Computed values

[DFT-r2SCAN] intermetallic Zn6GaAl5 (Cmmm, #65): absorptive part of the interband relative permittivity at 0.5 eV = 72, absorptive part of the interband relative permittivity at 0.75 eV = 32, absorptive part of the interband relative permittivity at 1 eV = 15, absorptive part of the interband relative permittivity at 1.25 eV = 9.5, absorptive part of the interband relative permittivity at 1.5 eV = 9.2, absorptive part of the interband relative permittivity at 2 eV = 33
[DFT-r2SCAN] tantalum nickel boride (TaNiB) (Pnma, #62): absorptive part of the interband relative permittivity at 3 eV = 17, absorptive part of the interband relative permittivity at 5 eV = 10
[DFT-r2SCAN] cerium nickel palladium hydride (CeNi4PdH7) (F-43m, #216): absorptive part of the interband relative permittivity at 3 eV = 8.3, absorptive part of the interband relative permittivity at 5 eV = 4.3
[DFT-r2SCAN] intermetallic Zr4RhPd (Cmmm, #65): absorptive part of the interband relative permittivity at 0.5 eV = 51, absorptive part of the interband relative permittivity at 0.75 eV = 44, absorptive part of the interband relative permittivity at 1 eV = 38, absorptive part of the interband relative permittivity at 1.25 eV = 34, absorptive part of the interband relative permittivity at 1.5 eV = 34, absorptive part of the interband relative permittivity at 2 eV = 27
[r2SCAN+rVV10] Cu2SiTe4 (I-42m, #121): absorptive part of the interband relative permittivity at 3 eV = 3.3, absorptive part of the interband relative permittivity at 5 eV = 9.5
[DFT-r2SCAN] Ir3Te2Se4 (C2/m): absorptive part of the interband relative permittivity at 0.5 eV = 0.36, absorptive part of the interband relative permittivity at 0.75 eV = 9.6, absorptive part of the interband relative permittivity at 1 eV = 19, absorptive part of the interband relative permittivity at 1.25 eV = 15, absorptive part of the interband relative permittivity at 1.5 eV = 13, absorptive part of the interband relative permittivity at 2 eV = 12
[DFT-r2SCAN] NdGa2 (P6/mmm): absorptive part of the interband relative permittivity at 0.5 eV = 8.2, absorptive part of the interband relative permittivity at 0.75 eV = 7.4, absorptive part of the interband relative permittivity at 1 eV = 11, absorptive part of the interband relative permittivity at 1.25 eV = 14, absorptive part of the interband relative permittivity at 1.5 eV = 21, absorptive part of the interband relative permittivity at 2 eV = 9.8
[DFT-r2SCAN] intermetallic SrPd3Sn2 (P6/mmm, #191): absorptive part of the interband relative permittivity at 0.5 eV = 58, absorptive part of the interband relative permittivity at 0.75 eV = 38, absorptive part of the interband relative permittivity at 1 eV = 18, absorptive part of the interband relative permittivity at 1.25 eV = 14, absorptive part of the interband relative permittivity at 1.5 eV = 14, absorptive part of the interband relative permittivity at 2 eV = 12
[DFT-r2SCAN] intermetallic Sr2IrAu3Sn4 (P-4m2, #115): absorptive part of the interband relative permittivity at 3 eV = 10, absorptive part of the interband relative permittivity at 5 eV = 6.4
[DFT-r2SCAN] intermetallic Pd4Pt3In (C2/m, #12): absorptive part of the interband relative permittivity at 3 eV = 11, absorptive part of the interband relative permittivity at 5 eV = 5.2
[DFT-r2SCAN] Mg6Ir7Al16 (Fm-3m): absorptive part of the interband relative permittivity at 0.5 eV = 84, absorptive part of the interband relative permittivity at 0.75 eV = 54, absorptive part of the interband relative permittivity at 1 eV = 55, absorptive part of the interband relative permittivity at 1.25 eV = 30, absorptive part of the interband relative permittivity at 1.5 eV = 20, absorptive part of the interband relative permittivity at 2 eV = 14
[DFT-r2SCAN] intermetallic CaCuGa (Pnma, #62): absorptive part of the interband relative permittivity at 3 eV = 8.1, absorptive part of the interband relative permittivity at 5 eV = 5.3
[DFT-r2SCAN] intermetallic Sr3Zn2Ga (P4/mmm, #123): absorptive part of the interband relative permittivity at 0.5 eV = 77, absorptive part of the interband relative permittivity at 0.75 eV = 41, absorptive part of the interband relative permittivity at 1 eV = 24, absorptive part of the interband relative permittivity at 1.25 eV = 14, absorptive part of the interband relative permittivity at 1.5 eV = 12, absorptive part of the interband relative permittivity at 2 eV = 11
[DFT-r2SCAN] intermetallic Zr3Ga (Pm-3m, #221): absorptive part of the interband relative permittivity at 0.5 eV = 73, absorptive part of the interband relative permittivity at 0.75 eV = 64, absorptive part of the interband relative permittivity at 1 eV = 53, absorptive part of the interband relative permittivity at 1.25 eV = 38, absorptive part of the interband relative permittivity at 1.5 eV = 33, absorptive part of the interband relative permittivity at 2 eV = 20
[DFT-r2SCAN] SrP2 (P21/m): absorptive part of the interband relative permittivity at 3 eV = 5.3, absorptive part of the interband relative permittivity at 5 eV = 9.5
[DFT-r2SCAN] GdNi2B2C (I4/mmm): absorptive part of the interband relative permittivity at 0.5 eV = 33, absorptive part of the interband relative permittivity at 0.75 eV = 20, absorptive part of the interband relative permittivity at 1 eV = 15, absorptive part of the interband relative permittivity at 1.25 eV = 15, absorptive part of the interband relative permittivity at 1.5 eV = 18, absorptive part of the interband relative permittivity at 2 eV = 19
[DFT-r2SCAN] RhCu5 (Cmmm): absorptive part of the interband relative permittivity at 0.5 eV = 78, absorptive part of the interband relative permittivity at 0.75 eV = 35, absorptive part of the interband relative permittivity at 1 eV = 30, absorptive part of the interband relative permittivity at 1.25 eV = 43, absorptive part of the interband relative permittivity at 1.5 eV = 38, absorptive part of the interband relative permittivity at 2 eV = 21
[DFT-r2SCAN] intermetallic InGa2Sn (Cmcm, #63): absorptive part of the interband relative permittivity at 3 eV = 7.9, absorptive part of the interband relative permittivity at 5 eV = 1.8
[DFT-r2SCAN] Co4AuSe8 (F-43m): absorptive part of the interband relative permittivity at 3 eV = 9.8, absorptive part of the interband relative permittivity at 5 eV = 4.8
[DFT-r2SCAN] intermetallic La3Au4Zn2 (Amm2, #38): absorptive part of the interband relative permittivity at 3 eV = 9.6, absorptive part of the interband relative permittivity at 5 eV = 6.8
[DFT-r2SCAN] gadolinium cobalt silicide (Gd2CoSi2) (C2/m, #12): absorptive part of the interband relative permittivity at 3 eV = 13, absorptive part of the interband relative permittivity at 5 eV = 9.3
[DFT-r2SCAN] Hf2ZnSb (P21/m): absorptive part of the interband relative permittivity at 3 eV = 14, absorptive part of the interband relative permittivity at 5 eV = 11
[DFT-r2SCAN] intermetallic La2PdAl7 (P-4m2, #115): absorptive part of the interband relative permittivity at 0.5 eV = 53, absorptive part of the interband relative permittivity at 0.75 eV = 55, absorptive part of the interband relative permittivity at 1 eV = 47, absorptive part of the interband relative permittivity at 1.25 eV = 42, absorptive part of the interband relative permittivity at 1.5 eV = 39, absorptive part of the interband relative permittivity at 2 eV = 27
[DFT-r2SCAN] intermetallic Rb2Mg5Pb3 (I4/mmm, #139): absorptive part of the interband relative permittivity at 0.5 eV = 7.7, absorptive part of the interband relative permittivity at 0.75 eV = 7.9, absorptive part of the interband relative permittivity at 1 eV = 9.2, absorptive part of the interband relative permittivity at 1.25 eV = 11, absorptive part of the interband relative permittivity at 1.5 eV = 17, absorptive part of the interband relative permittivity at 2 eV = 24